Calculated properties

the gas-phase dissociative electron attachment e⁻ + AsCl2(hmds) → AsCl(hmds) + Cl⁻, hmds: bis(trimethylsilyl)amido | B2GP-PLYP-D3(BJ)//ωB97X-D3(BJ) (remark: not checked against measurements) | thermodynamic energy threshold E<sub>thr</sub> at 0 K: -0.32 eV
the gas-phase dissociative ionization e⁻ + MnCp(CO)2(PH3) → Mn(CO)2(PH3)⁺ + Cp + 2 e⁻ | r²SCAN-D4//ωB97X-D3(BJ) (remark: not checked against measurements; the double hybrid and the other functionals disagree) | thermodynamic energy threshold E<sub>thr</sub> at 0 K: 11.04 eV
gas-phase dissociative ionization e⁻ + Y(NEtMe)2(OH) → Y(NEtMe)2 + OH⁺ + 2 e⁻ | B2GP-PLYP-D3(BJ)//ωB97X-D3(BJ) (remark: not checked against measurements) | thermodynamic energy threshold E<sub>thr</sub> at 0 K: 18.34 eV
dissociative electron attachment to gas-phase Co(CO)<sub>2</sub>(NO)(NH<sub>3</sub>) forming NO⁻ and Co(CO)<sub>2</sub>(NH<sub>3</sub>) | CCSD(T)//ωB97X-D3(BJ) (remark: not checked against measurements; some of this molecule's thresholds have a large triples correction; spin-contaminated) | thermodynamic energy threshold E<sub>thr</sub> at 0 K: 2.22 eV
gas-phase dissociative electron attachment e⁻ + Se(NH2)(NEt2) → Se(NEt2)⁻ + NH2 | CCSD(T)//ωB97X-D3(BJ) (remark: not checked against measurements) | thermodynamic energy threshold E<sub>thr</sub> at 0 K: 0.64 eV
gas-phase dissociative ionization e⁻ + Te(NH2)(OtBu) → Te(OtBu) + NH2⁺ + 2 e⁻ | PBE0-D3(BJ)//ωB97X-D3(BJ) (remark: not checked against measurements) | thermodynamic energy threshold E<sub>thr</sub> at 0 K: 13.45 eV
electron-impact dissociative ionization of gaseous InCl<sub>2</sub>(hfac) to neutral InCl<sub>2</sub> and a rearranged hfac⁺ cation, with 2 electrons leaving, hfac: hexafluoroacetylacetonato | PBE0-D3(BJ)//ωB97X-D3(BJ) (remark: not checked against measurements) | thermodynamic energy threshold E<sub>thr</sub> at 0 K: 13.70 eV
gas-phase dissociative ionization e⁻ + Al(EtCp)Me → Al(EtCp)⁺ + CH3 + 2 e⁻ | CCSD(T)//ωB97X-D3(BJ) (remark: not checked against measurements) | thermodynamic energy threshold E<sub>thr</sub> at 0 K: 8.47 eV
gas-phase dissociative ionization e⁻ + Si(OMe)3(dmp) → Si(OMe)3⁺ + dmp + 2 e⁻, dmp: 3-dimethylaminopropyl | r²SCAN-D4//ωB97X-D3(BJ) (remark: not checked against measurements) | thermodynamic energy threshold E<sub>thr</sub> at 0 K: 9.87 eV
the gas-phase dissociative electron attachment e⁻ + InCl2(hmds) → InCl(hmds)⁻ + Cl, hmds: bis(trimethylsilyl)amido | ωB97M-V//ωB97X-D3(BJ) (remark: not checked against measurements) | thermodynamic energy threshold E<sub>thr</sub> at 0 K: 0.94 eV
gas-phase dissociative electron attachment e⁻ + CoEt(CO)4 → Co(CO)4 + C2H5⁻ | ωB97M-V//ωB97X-D3(BJ) (remark: not checked against measurements; the double hybrid and the other functionals disagree) | thermodynamic energy threshold E<sub>thr</sub> at 0 K: 1.71 eV
the gas-phase dissociative ionization e⁻ + AsMe2(NiPr2) → AsMe2⁺ + NiPr2 + 2 e⁻ | ωB97M-V//ωB97X-D3(BJ) (remark: not checked against measurements) | thermodynamic energy threshold E<sub>thr</sub> at 0 K: 10.13 eV
gas-phase ion-pair formation e⁻ + HiPr-fmd → (CH3)2CHNCHNH⁻ + iPr⁺ + e⁻, parent molecule: N,N'-diisopropylformamidine | CCSD(T)//ωB97X-D3(BJ) (remark: not checked against measurements) | thermodynamic energy threshold E<sub>thr</sub> at 0 K: 8.91 eV
the gas-phase dissociative ionization e⁻ + TiCl3(Me-amd) → TiCl3⁺ + Me-amd + 2 e⁻, Me-amd: N,N'-dimethylacetamidinato | r²SCAN-D4//ωB97X-D3(BJ) (remark: not checked against measurements) | thermodynamic energy threshold E<sub>thr</sub> at 0 K: 12.30 eV
gas-phase ionizing electron–BCl<sub>2</sub>(NC<sub>4</sub>H<sub>8</sub>) collision yielding BCl<sub>2</sub> + NC<sub>4</sub>H<sub>8</sub>⁺ + 2e (fragment ion rearranged), ligand: pyrrolidino | CCSD(T)//ωB97X-D3(BJ) (remark: not checked against measurements) | thermodynamic energy threshold E<sub>thr</sub> at 0 K: 10.66 eV
gas-phase ion-pair formation e⁻ + Si(GeH3)(NMe2)3 → Si(NMe2)3⁺ + GeH3⁻ + e⁻ | PBE0-D3(BJ)//ωB97X-D3(BJ) (remark: not checked against measurements) | thermodynamic energy threshold E<sub>thr</sub> at 0 K: 6.54 eV